DFT results

[PBEsol ΔSCF on r²SCAN+rVV10 geometries] (111) surface of iridium with 25% of its fcc hollows occupied by oxygen in a 2×2 superstructure, C atom (bonded to O and Co, and to Ir of the surface; one of 2 alike) of intact adsorbed dicobalt hexacarbonyl tert-butylacetylene, adsorption density 0.98 nm⁻² (remark: its lab check passed, but had no case like this; at best metastable, as a reacted form is lower): core-level C 1s binding energy (from the Fermi level, calibrated to one measured line) = 285.82 eV
[r²SCAN ΔSCF on r²SCAN+rVV10 geometries] hydroxylated m-ZrO2(-111) at a bridging OH coverage of 4.5 nm⁻², C atom (bonded to 3 H and N; one of 6 alike) of intact adsorbed HfCp(NMe2)3, adsorption density 0.75 nm⁻² (remark: its lab check passed, but had no case like this; partly dissociated, with a bond stretched by over 18%; at best metastable, as a reacted form is lower; a bond of the surface opens): core-level C 1s binding energy (from the vacuum level of the adsorbate-free surface, calibrated to one measured line) = 289.63 eV
[RPBE ΔSCF on r²SCAN+rVV10 geometries] pristine platinum (111) substrate, C atom (in CO; bonded to O, and to 3 Pt of the surface) of the adsorbed product of the step W(CO)6 → W(CO)5* + CO*, adsorption density 0.94 nm⁻² (remark: its lab check passed, but had no case like this; the program warned about the relaxation's electronic state; the product may have lower forms): core-level C 1s binding energy (from the Fermi level, calibrated to one measured line) = 285.66 eV
[r²SCAN ΔSCF on r²SCAN+rVV10 geometries] bare (101) surface of anatase TiO2, C atom (in C9H21O3Ti; bonded to H, O and 2 C; C-O 1.41 Å, C-C 1.52 Å) of the adsorbed product of the step Ti(OiPr)4 → Ti(OiPr)3* + OiPr*, adsorption density 0.86 nm⁻² (remark: its lab check passed, but had no case like this; the product may have lower forms): core-level C 1s binding energy (from the vacuum level of the adsorbate-free surface, calibrated to one measured line) = 292.53 eV
[RPBE ΔSCF on r²SCAN+rVV10 geometries] clean TiN(100) slab, C atom (bonded to 3 H and Si; one of 2 alike) of intact adsorbed SiMe2Cl2, adsorption density 0.86 nm⁻² (remark: its lab check passed, but had no case like this; partly dissociated, with a bond stretched by over 18%; at best metastable, as a reacted form is lower): core-level C 1s binding energy (from the Fermi level, calibrated to one measured line) = 285.01 eV
[RPBE ΔSCF on r²SCAN+rVV10 geometries] bare W(110), C atom (in C3NiO3; bonded to O and Ni) of the adsorbed product of the step Ni(CO)4 → Ni(CO)3* + CO*, coverage 0.88 per nm² (remark: its lab check passed, but had no case like this; the product may have lower forms): core-level C 1s binding energy (from the Fermi level, calibrated to one measured line) = 285.80 eV
[r²SCAN ΔSCF on r²SCAN+rVV10 geometries] clean AlN(10-10) slab, C atom (in C4H10AlO; bonded to 3 H and C; one of 2 alike) of reacted AlMe2(OiPr) (split into C4H10AlO (on Al and N) and CH3 (on Al)), adsorption density 0.59 nm⁻² (remark: its lab check passed, but had no case like this; other products may be lower): core-level C 1s binding energy (from the vacuum level of the adsorbate-free surface, calibrated to one measured line) = 289.77 eV
[r²SCAN ΔSCF on r²SCAN+rVV10 geometries] hydroxyl-covered wurtzite-type ZnO(0001) bearing 5.6 bridge-bonded OH groups per square nanometer, C atom (bonded to H, 2 C and Hf) of intact adsorbed HfCp(NMe2)3, adsorption density 0.92 nm⁻² (remark: its lab check passed, but had no case like this; the slab has an unscreened polarization field; partly dissociated, with a bond stretched by over 18%; the slab's own field lowers the top's lines by roughly 0.2 eV against the substrate's; a bond of the surface opens): core-level C 1s binding energy (from the vacuum level of the adsorbate-free surface, calibrated to one measured line) = 286.27 eV
[r²SCAN ΔSCF on r²SCAN+rVV10 geometries] (101) face of alpha-cristobalite SiO2 carrying 4.9 hydroxyls per square nanometre as single silanols, C atom (in C2H7GaN; bonded to 2 H, C and Ga) of the adsorbed product of the step O-GaEt2* + NH3 → O-GaEt(NH2)* + C2H6 (earlier: GaEt3 binds at O-H and loses Et as C2H6), adsorption density 0.61 nm⁻² (remark: its lab check passed, but had no case like this; the product may have lower forms): core-level C 1s binding energy (from the vacuum level of the adsorbate-free surface, calibrated to one measured line) = 289.95 eV
[r²SCAN ΔSCF on r²SCAN+rVV10 geometries] pristine palladium (111) substrate, C atom (bonded to H and 2 C, and to Pd of the surface; one of 5 alike) of intact adsorbed aniline, adsorption density 0.95 nm⁻² (remark: its lab check passed, but had no case like this): core-level C 1s binding energy (from the Fermi level, calibrated to one measured line) = 284.31 eV
[r²SCAN ΔSCF on r²SCAN+rVV10 geometries] clean C54 TiSi2(001) surface, C atom (in C2H6ClSi; bonded to 3 H and Si; one of 2 alike) of reacted SiMe2Cl2 (split into C2H6ClSi (on Si and Ti) and Cl (on Ti)), adsorption density 0.64 nm⁻² (remark: its lab check passed, but had no case like this; the thin slab distorts; the surface is metastable, as it has a lower form; other products may be lower): core-level C 1s binding energy (from the Fermi level, calibrated to one measured line) = 284.65 eV
[HSE06 ΔSCF on r²SCAN+rVV10 geometries] bare β-Si3N4(0001), C atom (in C8H12Pt; bonded to H and 2 C, and to Si of the surface) of reacted Pt(MeCp)Me3 (split into C9H15Pt (on N and Si) and H (on N)), coverage 0.67 per nm² (remark: its lab check passed, but had no case like this; the surface is metastable, as it has a lower form; other products may be lower): core-level C 1s binding energy (from the vacuum level of the adsorbate-free surface, calibrated to one measured line) = 289.90 eV
[r²SCAN ΔSCF on r²SCAN+rVV10 geometries] amorphous HfO2 with a surface OH density of 6.7 nm⁻², C atom (in a molecule with no bond to the surface; bonded to 3 H and Si; one of 6 alike) of intact adsorbed SiMe3(NHSiMe3), adsorption density 0.84 nm⁻² (remark: its lab check passed, but had no case like this; one small patch, and a learned potential made the glass): core-level C 1s binding energy (from the vacuum level of the adsorbate-free surface, calibrated to one measured line) = 288.76 eV
[r²SCAN ΔSCF on r²SCAN+rVV10 geometries] amorphous Al2O3 with a surface OH density of 7.2 nm⁻², C atom (bonded to N and 3 C) of intact adsorbed Ta(NtBu)(NEt2)3, adsorption density 0.45 nm⁻² (remark: its lab check passed, but had no case like this; one small patch, and a learned potential made the glass; the surface is metastable, as it has a lower form; at best metastable, as a reacted form is lower): core-level C 1s binding energy (from the vacuum level of the adsorbate-free surface, calibrated to one measured line) = 290.31 eV
[r²SCAN ΔSCF on HSE06 geometries] SiO2 on InGaZnO4 (both amorphous), added C atom (bonded to 2 O at 1.25 to 1.27 Å and 1 In at 2.23 Å; 4.1 Å into the amorphous InGaZnO4 from the interface) at C on O's site with added H (charge +5; 5.2 Å into the amorphous InGaZnO4 from the interface) in a stack (remark: atoms' shifts narrowly missed their lab check; one small model of the interface; includes a wider rearrangement of the stack; an unsure alignment; atoms move off their sites): core-level C 1s binding energy (from the valence band maximum of amorphous InGaZnO4, calibrated to one measured line) = 286.26 eV
[PBEsol ΔSCF on r²SCAN+rVV10 geometries] clean MgO(100) slab, C atom (bonded to 2 H, N and C; one of 4 alike) of intact adsorbed SiH2(NEt2)2, adsorption density 0.57 nm⁻² (remark: its lab check passed, but had no case like this): core-level C 1s binding energy (from the vacuum level of the adsorbate-free surface, calibrated to one measured line) = 289.95 eV